Calculated properties

formula, space group, system, functional, remark, result
bond scission of adsorbed CH3C(C)CHC(C)CH that gives CH3C(C)CHC(C)C* and H* on ruthenium (0001), -, -, harmonic transition-state theory on r2SCAN+rVV10//rev-vdW-DF2, the same calculation in rev-vdW-DF2 missed its lab check on barriers, "log10 of the forward rate constant in s⁻¹ at 200 °C 8.2; log10 of the forward rate constant in s⁻¹ at 300 °C 9.1; log10 of the forward rate constant in s⁻¹ at 400 °C 9.7; log10 of the site-normalized backward rate constant in s⁻¹ at unit coverages, 300 °C 7.9"
elementary step RuF4* + * → RuF3* + F* on RuAl(100) with Al termination, -, -, optB88-vdW//rev-vdW-DF2, this method puts whole depositions too far uphill, ΔEr (each adsorbed species calculated separately) 0.16 eV
pristine (100) surface of TiN, -, "reaction toluidine → C7H8N* + H* (by C-H scission, with the H going to the surface's N; toluidine = p-toluidine), 1.16 nm² of surface per supercell", r2SCAN+rVV10, -, Bader partial charge on the reacting Ti atom in the transition-state structure 1.86 e; Bader partial charge on the reacting N atom in the transition-state structure -1.74 e; Bader partial charge on the reacting C atom in the transition-state structure -0.29 e; Bader partial charge on the reacting H atom in the transition-state structure 0.32 e
reaction IrCl(CO)2* → IrCl(CO)* + CO* on Si-terminated IrSi(011) (axes b < a < c), -, -, harmonic transition-state theory on r2SCAN+rVV10//rev-vdW-DF2, the same calculation in rev-vdW-DF2 missed its lab check on barriers, "log10 of the forward rate constant in s⁻¹ at 200 °C 4.7; log10 of the forward rate constant in s⁻¹ at 300 °C 5.9; log10 of the forward rate constant in s⁻¹ at 400 °C 6.9; log10 of the site-normalized backward rate constant in s⁻¹ at unit coverages, 300 °C 8.4"
TiSi2, "Fddd, no. 70", "interstitial F, most stable site without zero-point energy, F next to 1 Si and 2 Ti, host Si displaced off the lattice sites", DFT (r2SCAN), -, ħω_min of the three F normal modes (frozen host) 31 meV; intermediate ħω of the three localized F modes in a rigid host lattice 37 meV; highest vibrational mode energy ħω of F (host atoms fixed) 70 meV
gas-phase ion-pair formation e⁻ + ZrMeCl3 → ZrCl3⁺ + CH3⁻ + e⁻, -, -, ωB97M-V//ωB97X-D3(BJ), not checked against measurements, 0 K thermochemical limit for the reaction 10.83 eV
amorphous InGaZnO4 (cooled at 3 K/ps), -, "In atom (bonded to 5 O at 2.07 to 2.24 Å), defect-free, quenched sample 1", LAK on r2SCAN geometries, "such values missed their lab check, which had only other elements; a learned potential made the glass", C_Q(¹¹⁵In) -144 MHz
α-cristobalite SiO2(101) with 4.9 single silanols per nm², -, "band of the antisymmetric C-H stretch of CH3 bonded to N (the higher in wavenumber of 2 such; 3 modes per cell) at the reacting site before the step O-Hf(C5H5)(NMe2)2* → O-HfH(C5H5)(NMe2)* + MeN=CH2 (earlier: HfCp(NMe2)3 binds at O-H and loses NMe2 as HNMe2), 1.6 nm² cell", DFT (PBEsol), "not checked against measurements; rough, from few k-points", in-plane IR intensity per cell (x + y) 32 km/mol
"MoSi2(10-11) surface reaction NH2* → NH* + H* (hexagonal crystal structure, Si-terminated slab)", -, -, r2SCAN+rVV10//rev-vdW-DF2, not checked against measurements, ΔEr (each adsorbed species calculated separately) 0.20 eV
"HfCp(NMe2)3 adsorbed on bare Ge(100), with buckled dimers (p(2×2))", -, "not dissociated, surface concentration 0.78E14 cm-2", r2SCAN+rVV10, "partly dissociated, with a bond stretched by over 18%", shortest bond from adsorbate Hf to surface Ge 2.92 angstrom; shortest bond from adsorbate N to surface Ge 2.04 angstrom; largest change in Hf-N bond length on adsorption 0.382 angstrom; largest change in Hf-C bond length on adsorption -0.075 angstrom; largest change in C-N bond length on adsorption 0.041 angstrom
[PbCl2(OH)]⁻ anion in water, -, "trigonal pyramidal, S = 0", ωB97M-V/SMD//B3LYP-D4 with no outer waters, -, Pb–Cl Wiberg bond index (min) 0.53; max. WBI(Pb–Cl) 0.55; Wiberg index for the lead–hydroxide bond 0.56
"surface reaction AlHF2_ads → AlHF_ads + F_ads on CoAl(110), Al/Co termination", -, -, harmonic transition-state theory on optB88-vdW//rev-vdW-DF2, the same calculation in rev-vdW-DF2 missed its lab check on barriers, "log10 of the forward rate constant in s⁻¹ at 200 °C 5.4; log10 of the forward rate constant in s⁻¹ at 300 °C 6.8; log10 of the forward rate constant in s⁻¹ at 400 °C 7.7; log10 of the site-normalized backward rate constant in s⁻¹ at unit coverages, 300 °C 12.1; log10 of the reactive sticking coefficient at 300 °C 0.0"
the gas-phase dissociative ionization e⁻ + TiF4(NHMe2) → TiF4⁺ + HNMe2 + 2 e⁻, -, -, ωB97M-V//ωB97X-D3(BJ), not checked against measurements, 0 K thermochemical limit for the reaction 15.33 eV
Si, -, "substitutional Y, q = +1, with off-site relaxation of the yttrium atom", DFT (r2SCAN), "rough, as its electronic state depends on the k-points; sensitive to a small gap between the defect's levels", longitudinal force constant between Y and each of the 2 nearest Si atoms neighboring it or its starting site 6.3 eV/Å²; longitudinal spring constant between yttrium and its 3rd through 4th nearest silicon atoms among the neighbors of its relaxed and initial positions 4.8 eV/Å²
amorphous oxide with a metal composition of In:Ga:Zn = 2:1:2, -, "In atom (bonded to 6 O; 3.77 Å from the defect) at an O vacancy holding one H (charge +1; as H on metal; the missing O was bonded to 2 In, 1 Ga and 1 Zn; nearest metals Zn at 1.9 Å, In at 2.2 Å, Ga at 2.4 Å, In at 2.6 Å and Zn at 3.1 Å)", DFT (r2SCAN), "not checked against measurements; a learned potential made the glass; without the cell's charged background, about 0.2 eV higher per unit of positive charge; with the core hole its sign may differ", initial-state chemical shift of the In 1s binding energy from its mean in the defect-free film 0.52 eV; initial-state ΔBE(In 1s) vs. the same atom without the defect 0.01 eV
hexagonal ZnO (P63mc) with Br substituting for 6.25% of the O atoms (2.6×10²¹ cm⁻³), -, "periodically doped with neutral impurities, r2SCAN cell parameters from before doping, excluding SOC", LAK on r2SCAN geometries, the same calculation in HSE06 missed its lab check, Drude effective mass in the c direction of the dopant-free host with the same number of electrons in rigid bands 0.567 m0; optical mass tensor component normal to c for undoped host bands rigidly filled to the same electron density 0.586 m0